DFT results

According to PBE, a neutral Nb-on-Li antisite in NaLiNb2O6 (space group R3) (40-atom cell) (remark: doubtful) has a maximum site-projected spin moment of 0.968 μB.
At the rev-vdW-DF2 level, a free-standing 2D crystal of HfZr2TiSe8 (space group P2/m) (1-layer) shows an EA of 5.48 eV.
According to LDA, Cd4ZnHgTe6 (space group Pm) (remark: doubtful: it includes the strain energy of another functional's geometry) has a formation enthalpy of -0.30 eV/atom.
According to PBE, a (100)-oriented surface of Ca2Au2Pb (space group P4/mbm) (film thickness 11.7 Å) has a specific surface energy of 0.91 J/m².
According to PW91, a (11-20)-oriented surface of Cd4HgTe5 (space group R3m) (film thickness 6.9 Å) (remark: doubtful: it includes the strain energy of another functional's geometry) has a specific surface energy of 0.26 J/m².
At the PET-OMAD-S (machine-learned potential) level, the (100) surface of Al3PAs2 (space group I-4m2) (4.0 Å film) shows a specific surface energy of 0.73 J/m².
According to LDA, a (10-10) surface slab of Fe2Ni (slab thickness ca. 10 Å, Miller indices {211} in the underlying cubic lattice, Al substitution at the outermost Fe positions) has a mean nearest-neighbor separation of 2.349 Å, a distance between the outermost atomic planes of 9.026 Å and a substituent–host nearest-neighbor distance in the film of 2.399 Å.
According to GFN1-xTB (tight binding), neutral S_{W} (next to 3 S and 3 Se) in Nb2W2S5Se3 (space group P3m1) (36-atom host supercell) has a DOS within ~0.4 eV of E_F of 0.648 states/eV per atom.
At the PBE level, CsMoFeP2 (space group I-4m2) shows a volume of 23.2 A^3/atom.
According to GFN1-xTB (tight binding), neutral Ge_{Si} in Ge5Si (space group P3m1) (24-atom host supercell) has a calculated E_gap (HOMO-LUMO) of 0.132 eV.
As measured, SiC (phase not stated) has a mean surface energy of 2.8 J/m² (ceramic). According to PET-OMat-S (machine-learned potential), a (10-10)-oriented surface of SiC (space group P6_3/mmc) (film thickness 12.4 Å) has a specific surface energy of 2.62 J/m².
According to PBE, the (110) surface of In3Sn2 (space group C2/m) (9.2 Å film) has a DOS within ~0.2 eV of E_F of 0.411 states/eV per atom.
According to PBE, a (010) surface slab of CdAs (~8 Å thick, outermost As replaced by Bi) has an EA of 3.76 eV.
According to MACE-MPA-0 (machine-learned potential), a (010)-oriented surface of Sc3InN4 (space group C2/m) (film thickness 4.8 Å) has a specific surface energy of 2.33 J/m².
At the PBEsol level, the (100) surface of Sc3RuC4 (space group Immm) (6.6 Å film) shows a work function of 3.50 eV.
According to PBE, Ge5Si9 (space group Imm2) (remark: doubtful: it includes the strain energy of another functional's geometry) has a formation enthalpy of 0.02 eV/atom.